Calculated properties

Within harmonic transition-state theory on rev-vdW-DF2, the reaction NH3* → NH2* + H* on Rh(111) precovered with 3.0 PF3 per nm² (1.01 nm² cell) (remark: this method missed its lab check on clean surfaces' barriers) is found to have a log10 of the forward rate constant in s⁻¹ at 200 °C of -1.0, a log10 of the forward rate constant in s⁻¹ at 300 °C of 1.3, a log10 of the forward rate constant in s⁻¹ at 400 °C of 3.0 and a log10 of the reverse rate constant in s⁻¹ at 300 °C, per site at unit coverages of 2.9.
Within B2GP-PLYP-D3(BJ)//ωB97X-D3(BJ), the gas-phase dissociative electron attachment e⁻ + ScCl3(NMe3) → ScCl2(NMe3) + Cl⁻ (remark: not checked against measurements) is found to have a thermochemical threshold at 0 K of 2.00 eV.
Within HSE06 on r2SCAN geometries, a Zn atom (bonded to 4 O; 3.99 Å from the defect) at an O vacancy holding two H (charge +2; as one H on metal and a hydroxyl; the missing O was bonded to 1 In and 3 Zn; nearest metals Zn at 1.7 Å, In at 1.9 Å, Zn at 2.2 Å, Zn at 2.7 Å and In at 3.3 Å) in amorphous In-Zn mixed oxide with a molar In-to-Zn ratio of 1:2 (remark: such values missed their lab check; a learned potential made the glass) is found to have a ⁶⁷Zn quadrupole coupling C_Q (eQV_zz/h) of 21.2 MHz.
Within PBEsol ΔSCF on r2SCAN+rVV10 geometries, a C atom (in CH3AlCl; bonded to 3 H and Al) of reacted AlMe2Cl (split into CH3AlBrCl (with Br from the slab, with no bond to the surface) and CH3 (on Si)) on Si(100)-(2×1), with one Br on each dimer atom (coverage 0.85 per nm²) (remark: its lab check passed, but had no case like this; other products may be lower) is found to have a C 1s binding energy (referenced to the vacuum level of the adsorbate-free surface, calibrated to one measured line) of 288.43 eV.
O-site C next to Hf-site La in monoclinic HfO2 (charge 0, at a 4-fold site of O, C1 symmetry, local vibrational mode: the highest of 2, mainly a stretch of O-C) was studied in RPBE at r2SCAN's lattice (remark: its lab check passed, but had no case like this), where its ν_harm equals 1005 1/cm.
Within B2GP-PLYP-D3(BJ)//ωB97X-D3(BJ), the gas-phase dissociative ionization e⁻ + TeMePh → TeMe⁺ + Ph + 2 e⁻ (remark: not checked against measurements) is found to have a thermochemical threshold at 0 K of 11.03 eV.
Within r2SCAN, substitutional Mn on Si sites at the (113) twin boundary of C54-TiSi2 (1 solute atom per 0.72 nm², axes chosen with a < b < c) (remark: not checked against measurements; the fracture surfaces are metastable; may depend strongly on the coverage) is found to have a change in Griffith work of interfacial separation per solute atom (Rice-Wang, negative if embrittling), solute kept at the site where cleavage finds it of 0.27 eV, a W_sep(segregated) − W_sep(clean), as-cleaved solute position of 0.06 J m-2 and a surface segregation energy from a substitutional site in bulk TiSi2, solute left at its as-cleaved site (negative if bound) of -1.43 eV.
The reaction O-H* + In(NMe2)3 → O-In(NMe2)2* + HNMe2 (first ligand exchange) on hydroxyl-covered β-Ga2O3(010) surface bearing 5.8 terminal and 5.8 bridging OH groups nm⁻² (1.37 nm² simulation cell) was studied in r2SCAN+rVV10 (remark: not checked against measurements), where its energy of reaction between isolated reactants and isolated products equals -1.75 eV, its ΔE_rxn from the separated reactants to the separated products, at the most favourable site found equals -2.84 eV, its energy of the adsorbed products relative to the separated reactants, before desorption equals -1.86 eV and its desorption energy of the gas-phase product equals 0.11 eV.
Within PBEsol at r2SCAN's lattice, Zn-site Al next to H in an interstitial position in zinc blende ZnSe [F-43m] (0 charge state, C_3v configuration) is found to have an Al–H bond length at the defect (64-site supercell, single k-point) of 1.649 Å.
interstitial hydrogen near the interface between Al2O3 and Si(001) (0.8 Å into the Si from interface 1, the upper (001) face of Si against Al2O3, bonded to 1 O at charge +1, bonded to 1 Si at charge -1) was studied in HSE06 (remark: one site in one model; its rebonding leaves an atom further out short of a bond), where its net spin magnetic moment in charge state -1 equals 0.00 μ_B, its H–Si bond length, the shortest bond of the H atom, in charge state -1 equals 1.563 Å and its Q(H) from IAO analysis, charge state -1 equals -0.17 e.
Within HISS, an O vacancy with 2 N in place of 2 O beside it near the interface of orthorhombic Hf0.5Zr0.5O2(100) on amorphous SiO2 (0.3 Å beyond interface 1, inside orthorhombic Hf0.5Zr0.5O2) (remark: one site in one model; one charge is only metastable; the defect moves or rebonds away from this site; includes a wider rearrangement of the stack; the same calculation in HSE06 missed its lab check) is found to have a (0/-1) charge transition level above the VBM of orthorhombic Hf0.5Zr0.5O2 of 7.76 eV.
Within BEEF-vdW on rev-vdW-DF2 geometries, an ordered monolayer of the carboxylic acid C12H24O3 (R-COOH → RCOO* + H*, R = 11-hydroxyundecyl, H* on a surface anion) on pristine (101) face of TiO2 in the anatase structure (2-molecule cell, 3.45 molecules/nm²) (remark: this kind of calculation missed its lab check; such changes were mostly too negative) is found to have a coating-induced vacuum level shift without band bending of -2.06 eV.
Within r2SCAN ΔSCF, La-site Al next to an O vacancy in hexagonal La2O3 (charge 0, on the O site with 4 La at 2.37 to 2.45 Å, atom: O with 5 La at 2.38 to 2.87 Å, 3.4 Å from the defect) (remark: such values missed their lab check) is found to have an O 1s XPS chemical shift vs. the equivalent site in the defect-free crystal of -0.30 eV, an O 1s BE shift referenced to the mean over O sites in the pristine host of -0.56 eV, an initial-state term of ΔE_B(O 1s) (defective minus perfect crystal, same site) of -0.32 eV and a final-state contribution to the O 1s core-level shift relative to the same site in the perfect crystal of 0.02 eV.
the protonolysis channel of the gas-phase TiF4 + CH3C(O)OH reaction leading to Ti(CH3C(O)O)F3 + HF was studied in r2SCAN-D4//ωB97X-D3(BJ) (remark: the same calculation in ωB97M-V missed its lab check on transition metals' reaction enthalpies), where its ΔH_r(T = 298 K) equals 23.8 kJ mol⁻¹.
Si on As's site next to a vacancy of Ga in zinc-blende GaAs [F-43m] (net spin 0 μB at charge 0 and 1 μB at charge -1) was studied in r2SCAN (remark: it has rearranged away from the named sites; the same atoms are lower as another defect; one charge is never the lowest (negative U); from an extrapolated curve; such values missed their lab check), where its relaxation energy in charge state 0, from the equilibrium geometry of charge state -1 equals 0.36 eV.
Within r2SCAN+rVV10, AlEt3 adsorbed on a free monolayer of WS2 (0.72 intact molecules per nm²) is found to have a d_min(Al_ads···S_surf), nonbonded of 3.02 Å.
Within r2SCAN+rVV10 on rev-vdW-DF2 geometries, an ordered monolayer of the phosphonic acid C6H6F9O3P (R-PO(OH)2 → RPO3H* + ½ H2, R = 1H,1H,2H,2H-perfluorohexyl) on pristine (111) facet of Ir (2-molecule cell, 3.14 molecules/nm²) (remark: not checked against measurements; a thicker slab probably binds a little more strongly) is found to have a ΔE_rxn per molecule (vs uncoated surface + gas, negative if favourable) of -2.07 eV.
Within r2SCAN, substitutional Mn on a Si site at the tetragonal MoSi2(110)/β-Si3N4(0001) coincidence interface (substituting for Si 1.0 Å from the interface plane, one solute atom per 0.53 nm², matched at 3:1 surface cells, rotated by 29.9°, Si3N4 strained by 3.1% and 2.8%) (remark: not checked against measurements; an idealized interface, with no sites tried inside the Si3N4) is found to have a segregation energy relative to a substitutional site in bulk MoSi2 (negative = favorable segregation) of -1.03 eV.
Within HSE06, an O vacancy near the interface of HfO2/SiO2 on the Si(110) substrate (a-SiO2 on the top Si(110) face, 1.2 Å into the SiO2 from interface 1, site coordination 2 Si) (remark: one site in one model; one charge is only metastable; the defect moves or rebonds away from this site; not converged with the cell's size; this method missed its lab check; includes rebonding) is found to have a ΔQ between the relaxed geometries of charge states +1 and 0 of 20.9 amu^½ Å.
The reaction Si2H5* + H* → SiH2* + SiH4(g) (elimination from an adsorbed fragment; the group's SiH3 leaves with the other site's H) at two bonded surface atoms (Ge-Si2H5 and Ge-H) on otherwise H-covered Ge(110) (1.36 nm² cell) was studied in HSE06-D3(BJ)//r2SCAN+rVV10 (remark: not checked against measurements; other bonds change too), where its energy change of reaction, final state = separated products equals 1.79 eV, its ΔE_rxn (adsorbed products, before desorption) equals 1.53 eV and its desorption energy of the gas-phase product equals 0.26 eV.
Zr-site Ge next to Zr-site Mg in monoclinic ZrO2 (charge -1, spin 1/2, about C1 symmetry, nucleus: Zr with 7 O at 2.04 to 2.29 Å, 6.69 Å from the atom with the most spin) was studied in DD-PBE0 on HSE06 geometries (remark: this charge is never the stable one; the isotropic part lacks core polarization), where its ⁹¹Zr anisotropic hyperfine coupling constant b (A∥ = a + 2b) equals -0.24 MHz.
Within HSE06 on r2SCAN geometries, a Ga atom (neighbours O at 1.82, 1.87, 1.88, 2.08 and 2.28 Å; nearest metal Zn at 2.90 Å; 2.42 Å from the defect) at interstitial H (charge +1; as a hydroxyl; nearest metals Zn at 2.4 Å, Ga at 2.4 Å, Zn at 2.4 Å, Ga at 2.6 Å and Zn at 3.0 Å) in amorphous Ga-Zn mixed oxide with a molar Ga-to-Zn ratio of 1:1 (remark: such values missed their lab check; a learned potential made the glass) is found to have a ⁷¹Ga quadrupole coupling constant (C_Q) of 26.6 MHz and a η_Q of 0.29.
Vacancy-assisted Mg migration in TaN [P-62m] (substitutional on the Ta site, paired with V_Ta) was studied in r2SCAN (remark: not checked against measurements; may not be converged with the cell's size), where its impurity–vacancy binding energy (positive if attractive) equals -0.50 eV.
An ordered monolayer of the thiol C12H26S (R-SH → RS* + H*, R = dodecyl, H* on a surface anion) on bare MgO(100) (3.79 molecules per nm², 1 per cell) was studied in rev-vdW-DF2 (remark: this kind of calculation missed its lab check; protons moved, so the layer isn't quite the equation's product), where its height of the monolayer's topmost atom above that of the uncoated surface, excluding hydrogen atoms equals 13.0 Å.
Within r2SCAN, Hf on Al's site in wurtzite AlN [P63mc] (net spin 1 μB at charge 0 and 2 μB at charge -1) (remark: the spin is unsure; such values missed their lab check) is found to have a PL band width W(0 K) for hole capture by the -1 state of 0.52 eV.
Within HSE06 on r2SCAN geometries, an O atom (of a hydroxyl; neighbours In at 2.20 Å (which has 4 O), Zn at 2.30 Å (5 O), In at 2.37 Å (6 O); H at 0.976 Å; 0.98 Å from the defect) at interstitial H (charge -1; as a hydroxyl; nearest metals Ga at 2.7 Å, Zn at 2.7 Å, In at 2.8 Å, In at 3.0 Å and In at 3.2 Å) in amorphous InGaZnO_x (In/Ga/Zn molar ratio 10/1/1) (remark: such values missed their lab check; a learned potential made the glass; it may ionize in a larger cell; metals trap two of the electrons, and in HSE06 such forms are almost never as stable as charge +1; includes a lasting rearrangement of the glass) is found to have a NQCC C_Q for ¹⁷O of -5.94 MHz and a η_Q of 0.46.
Within r2SCAN, an O atom (bonded to 1 Ga and 3 Zn; to 1 Ga and 2 Zn without the defect; 3.97 Å from the defect) at interstitial H (charge +1; as a hydroxyl; nearest metals Ga at 2.3 Å, Ga at 2.6 Å, Ga at 2.7 Å, Ga at 3.1 Å and Ga at 3.3 Å) in amorphous Ga-Zn mixed oxide with a molar Ga-to-Zn ratio of 2:1 (remark: such values missed their lab check; a learned potential made the glass; includes a lasting rearrangement of the glass; the sign means little, as η is near 1) is found to have a NQCC C_Q for ¹⁷O of -3.35 MHz and a η_Q of 0.99.
Within r2SCAN + harmonic transition-state theory, an O vacancy near the interface of m-HfO2(001) on a-SiO2 (6.0 Å into the amorphous SiO2 from interface 1, total charge 0, reaction: Si-Si + HCl → Si-Cl + H-Si) (remark: one path at one site in one model; the reactants have a lower arrangement; only H's modes are counted; no tunnelling; not checked against measurements) is found to have a forward kinetic isotope effect, k_H/k_D, at 125 °C of 2.3 and a forward kinetic isotope effect, k_H/k_D, at 400 °C of 1.8.
the product complex (PC) for ZrH2Cl2 + H2 → ZrH3Cl + HCl (protolysis, gas phase) (singlet spin state) was studied in PW6B95-D3(BJ)//ωB97X-D3(BJ) (remark: not checked against measurements), where its ΔH(298 K) relative to separated reactants equals 179.6 kJ mol⁻¹.
layered hexagonal (held flat) Al0.67Sc0.33N with Ca on 4.17% of the cation sites and Hf on 4.17% of the cation sites (stress-free, one quasi-random Al28Sc16Hf2Ca2N48 cell) was studied in r2SCAN+rVV10, where its cell volume normalized per cation site equals 22.71 Å³ and its unit-cell c/a ratio equals 1.244.
A hydroxyl's O at interstitial H (charge -1; with two electrons trapped on metals) in low-density non-crystalline InGaZnO4 (mass density 4.75 g/cm³) was studied in r2SCAN (remark: such values missed their lab check; a learned potential made the glass; some sites may ionize in a larger cell; some sites aren't minima in HSE06; some sites include a lasting rearrangement of the glass; most sites are probably less stable than at charge +1), where its ¹⁷O C_Q magnitude (mean of the 7 sites with 1 In and 1 Zn neighbors) equals 6.24 MHz and its ¹⁷O C_Q magnitude (mean of the 4 sites with 1 In and 2 Zn neighbors) equals 6.39 MHz.
the elementary step Ru(acac)3* → Ru(CH3C(O)CHC(CH2)O)(acac)2* + H* on Ru(0001) with 3.1 C2H5 nm⁻² preadsorbed (1.59 nm² cell, acac: acetylacetonate) was studied in harmonic transition-state theory on rev-vdW-DF2 (remark: this method missed its lab check on clean surfaces' barriers; any barrier to entering the layer is left out; may be too fast, as any rise to the separated fragments isn't counted), where its log10 of the reactive sticking probability at 300 °C, assuming no blocking by the layer equals 0.0.